Si-N bond breaking by H2O (aqueous, Si3N4 cluster model Si(NH$_{2}$)$_{2}$F-N(SiH$_{3}$)$_{2}$), 3 further explicit waters, in pure water, associative path
functional: LC-ωPBE-D3(BJ)/SMD//B3LYP-D4
remark: this method missed its lab check; in ωB97M-V/SMD it lies below a neighboring minimum, so is no barrier from that side
Gibbs energy of the first transition state relative to the separated reactants (Si-O forms, 25 °C): 47.8 kJ/mol
Gibbs energy of the fifth transition state relative to the separated reactants (H transfer, 25 °C): 13.8 kJ/mol
Gibbs energy of the seventh transition state relative to the separated reactants (Si-N breaks, 25 °C): 17.3 kJ/mol

Si–N bond cleavage by F⁻ in the silicon nitride cluster model SiF$_{3}$-NH$_{2}$ in aqueous solution, 3 further explicit waters, etchant at 1 mol/L, associative path
functional: DLPNO-CCSD(T)/CBS//B3LYP-D4 plus ωB97M-V/SMD solvation
remark: this method missed its lab check; no saddle was found, so a constrained structure stands in for it; in ωB97M-V/SMD it lies below a neighboring minimum, so is no barrier from that side
Gibbs energy of the first transition state relative to the separated reactants (Si-F forms, 25 °C): 29.5 kJ/mol

hydrolysis of the Ge-Ge bond in Ge(GeH$_{3}$)(OH)$_{2}$-GeH$_{3}$ (a cluster model of germanium) in aqueous solution, 3 further explicit waters, in pure water, associative path
functional: ωB97M-V/C-PCM//B3LYP-D4
remark: this method missed its lab check; in ωB97M-V/SMD it lies below a neighboring minimum, so is no barrier from that side
Gibbs energy of the first transition state relative to the separated reactants (Ge-O forms and H transfer, 25 °C): 98.9 kJ/mol
Gibbs energy of the third transition state relative to the separated reactants (2 H transfers, 25 °C): 134.3 kJ/mol

Si–O bond cleavage in the silicon oxynitride cluster model Si(OSiH$_{3}$)$_{2}$(NH$_{2}$)-OSiH$_{3}$ by F⁻ in aqueous solution, 3 further explicit waters, etchant at 1 mol/L, associative path
functional: ωB97M-V/C-PCM//B3LYP-D4
remark: this method missed its lab check; in ωB97M-V/SMD it lies below a neighboring minimum, so is no barrier from that side
Gibbs energy of the first transition state relative to the separated reactants (Si-F forms, 25 °C): 37.7 kJ/mol

Si–C bond-breaking reaction between H2O and the organosilicate low-k model compound Si(OH)$_{3}$-CH$_{3}$ in the aqueous phase, 3 further explicit waters, in pure water, associative path
functional: ωB97M-V/SMD//B3LYP-D4
remark: this method missed its lab check; in ωB97M-V/SMD it lies below a neighboring minimum, so is no barrier from that side
Gibbs energy of the first transition state relative to the separated reactants (Si-O forms and 2 H transfers, 25 °C): 111.6 kJ/mol

wet chemical oxidation of the Si-Ge bond in SiGe (cluster model Si(GeH$_{3}$)$_{2}$(OH)-GeH$_{3}$) by aqueous H$_{2}$O$_{2}$, 3 further explicit waters, etchant at 1 mol/L, multistep oxidation
functional: LC-ωPBE-D3(BJ)/SMD//B3LYP-D4
remark: this method missed its lab check; in ωB97M-V/SMD it lies below a neighboring minimum, so is no barrier from that side
Gibbs energy of the first transition state relative to the separated reactants (Si-O forms and H transfer, 25 °C): 80.1 kJ/mol

Si–Si bond breaking by HF attack on SiH(SiH$_{3}$)(OH)-SiH$_{3}$ in water (cluster model for Si), 3 further explicit waters, etchant at 1 mol/L, associative path
functional: ωB97M-V/C-PCM//B3LYP-D4
remark: this method missed its lab check; in ωB97M-V/SMD it lies below a neighboring minimum, so is no barrier from that side
Gibbs energy of the first transition state relative to the separated reactants (Si-F forms and 2 H transfers, 25 °C): 65.3 kJ/mol

aqueous cleavage of the Si-Si bond of SiF-Si under the dimer of a nine-atom cage cut from Si(100) and capped with H (a cluster model of silicon) by F⁻, 3 further explicit waters, etchant at 1 mol/L, associative path
functional: ωB97M-V/SMD//B3LYP-D4
remark: this method missed its lab check; in ωB97M-V/SMD it lies below a neighboring minimum, so is no barrier from that side
Gibbs energy of the first transition state relative to the separated reactants (Si-F forms, 25 °C): 23.3 kJ/mol

aqueous Si(SiH$_{3}$)$_{2}$F-H + H2O reaction (Si-H cleavage, Si cluster model), 3 further explicit waters, in pure water, associative path
functional: DLPNO-CCSD(T)/CBS//B3LYP-D4 plus ωB97M-V/SMD solvation
remark: this method missed its lab check; in ωB97M-V/SMD it lies below a neighboring minimum, so is no barrier from that side
Gibbs energy of the first transition state relative to the separated reactants (Si-O forms and 2 H transfers, 25 °C): 84.0 kJ/mol

HF-induced Si–H bond breaking in the SiGe model cluster Si(GeH$_{3}$)F$_{2}$–H in water, 3 further explicit waters, etchant at 1 mol/L, associative path
functional: PBE0-D3(BJ)/SMD//B3LYP-D4
remark: this method missed its lab check; in ωB97M-V/SMD it lies below a neighboring minimum, so is no barrier from that side
Gibbs energy of the first transition state relative to the separated reactants (Si-F forms and H transfer, 25 °C): 27.2 kJ/mol

aqueous oxidation of the Ge-Si bond of GeH-Si at a corner of a ten-atom cage cut from silicon and capped with H, as on a (111) face, with Si elsewhere (a cluster model of SiGe) by H2O2, 3 further explicit waters, etchant at 1 mol/L, multistep oxidation
functional: PBE0-D3(BJ)/SMD//B3LYP-D4
remark: this method missed its lab check; in ωB97M-V/SMD it lies below a neighboring minimum, so is no barrier from that side
Gibbs energy of the first transition state relative to the separated reactants (Si-O forms and 2 H transfers, 25 °C): 86.7 kJ/mol

aqueous cleavage of the Si-O bond of SiF2-O in the ring SiF2O(SiH2O)2 (a cluster model of strained SiO2) by acid hydrolysis with H3O⁺, 3 further explicit waters, etchant at 1 mol/L, associative path
functional: ωB97M-V/SMD//B3LYP-D4
remark: this method missed its lab check; in ωB97M-V/SMD it lies below a neighboring minimum, so is no barrier from that side; probably too high, as the hydronium must stay beside the bond
Gibbs energy of the first transition state relative to the separated reactants (Si-O forms, 25 °C): 67.9 kJ/mol
Gibbs energy of the third transition state relative to the separated reactants (Si-O breaks and H transfer, 25 °C): 65.7 kJ/mol